DFT results

Calculations on substitutional Ti in diamond-cubic germanium in Fd$\bar{3}$m (spin magnetic moments of 0 and 1 μB in charge states 0 and -1, respectively) with HSE06 yield a (0/-) level relative to the valence band maximum of 0.37 eV and a (0/-) level's depth below the conduction band minimum of 0.42 eV. Experiment gives Ge (Fd-3m) a defect level above the valence band of 0.028 eV (for Ti, single acceptor 0/-, substitutional, corrected for Poole-Frenkel effect, DLTS) and a defect level above the valence band of 0.028 eV (for Ti, single acceptor, 0/-, substitutional, corrected for Poole-Frenkel effect, DLTS).
Calculations on Nb on W's site in free-standing monolayer WS2 (2H) under 2% biaxial compression with r2SCAN+rVV10 with spin–orbit coupling (remark: depends on the cell's size; a carrier spreads over the cell; such values missed their lab check) yield a (0/-) level relative to the valence band maximum of 0.46 eV, a (0/-) level's depth below the conduction band minimum of 1.30 eV and a (0/-1) charge transition level relative to the vacuum level of -5.19 eV.
Calculations on an adatom of Pt on free-standing monolayer 2H-WSe2 with HSE06 (remark: such values missed their lab check) yield a (+/0) level relative to the valence band maximum of -0.26 eV, a (+/0) level's depth below the conduction band minimum of 2.34 eV, a (+1/0) charge transition level relative to the vacuum level of -5.74 eV, a (0/-) level relative to the valence band maximum of 2.25 eV, a (0/-) level's depth below the conduction band minimum of -0.17 eV and a (0/-1) charge transition level relative to the vacuum level of -3.22 eV.
Calculations on substitutional Na on the Si site in 4H-carborundum in P6$_3$mc (Wyckoff 2a site, 4-fold coordinated by C, mean neighbour distance 1.88 Å) with HSE06 (remark: the host's gap may be too narrow) yield a (+/0) level relative to the valence band maximum of 0.49 eV, a (+/0) level's depth below the conduction band minimum of 2.65 eV, a (0/-) level relative to the valence band maximum of 1.45 eV, a (0/-) level's depth below the conduction band minimum of 1.69 eV, a (-/2-) level relative to the valence band maximum of 1.80 eV and a (-/2-) level's depth below the conduction band minimum of 1.34 eV.
With DD-r2SCAN, we obtain for a pair made of an interstitial H atom and an O self-interstitial in ordered Hf$_{0.5}$Zr$_{0.5}$O$_2$ in Pc (ordered alloy, ground-state structure in each charge state) (remark: not checked against measurements) a (+/-) level relative to the valence band maximum of 2.28 eV, a rate of change with pressure of E$_T$ − E$_V$ for the (+1/-1) level of 5 meV/GPa and a ∂(E$_{CBM}$ − ε(+1/-1))/∂P of 9 meV/GPa.
Calculations on substitutional Zr on the Hf site in monoclinic hafnium(IV) oxide (spin magnetic moments of 0 and 1 μB in charge states 0 and -1, respectively) with DD-r2SCAN yield a (0/-) level relative to the valence band maximum of 6.09 eV and a (0/-) level's depth below the conduction band minimum of 0.49 eV.
Calculations on substitutional W on the B site in c-boron nitride with DD-RSH-CAM (remark: spin-orbit coupling matters here, and is left out; less sure for a partly filled d or f shell) yield a (3+/2+) level relative to the valence band maximum of 0.36 eV, a (3+/2+) level's depth below the conduction band minimum of 6.18 eV, a (2+/+) level relative to the valence band maximum of 1.54 eV, a (2+/+) level's depth below the conduction band minimum of 5.00 eV, a (+/0) level relative to the valence band maximum of 4.70 eV and a (+/0) level's depth below the conduction band minimum of 1.84 eV.
With HSE06, we obtain for a pair made of substitutional S on the O site and a vacancy on the O sublattice in alpha-quartz silicon(IV) oxide in P3$_2$21 (net magnetization 1 μB (q = +1), 0 μB (q = 0), metastable geometry for q = 0) (remark: one charge is never the lowest (negative U)) a (+/0) level relative to the valence band maximum of 4.86 eV and a (+/0) level's depth below the conduction band minimum of 2.97 eV.
With dielectric-dependent range-separated hybrid r2SCAN, we obtain for an adatom of S on free-standing monolayer 2H-MoS2 (remark: depends on the cell's size; a charge is only barely stable; such values missed their lab check) a (+/0) level relative to the valence band maximum of 0.08 eV, a (+/0) level's depth below the conduction band minimum of 2.68 eV and a (+1/0) charge transition level relative to the vacuum level of -6.58 eV.
With r2SCAN with HSE06 band edges + a polaron self-interaction correction, we obtain for substitutional Zn on the Ti site in tetragonal perovskite barium metatitanate (remark: the perfect host is probably unstable at 0 K; a charge may not be stable; the host's gap is unsure; the carriers probably lie mostly on the host's atoms) a (-/2-) level relative to the valence band maximum of 0.37 eV and a (-/2-) level's depth below the conduction band minimum of 2.94 eV.
Calculations on substitutional Bi on the In site in ordered In$_{0.125}$Al$_{0.875}$N in Cm (chemically ordered alloy) with DD-RSH-CAM (remark: spin-orbit coupling matters here, and is left out; a charge may not be stable) yield a (0/-) level relative to the valence band maximum of 5.14 eV and a (0/-) level's depth below the conduction band minimum of 0.08 eV.
With HSE06, we obtain for Bi_Se in free-standing monolayer 2H-MoSe$_2$ (remark: a charge is only barely stable; such values missed their lab check) a (+/0) level relative to the valence band maximum of 0.04 eV, a (+/0) level's depth below the conduction band minimum of 1.94 eV and a (+1/0) charge transition level relative to the vacuum level of -5.68 eV.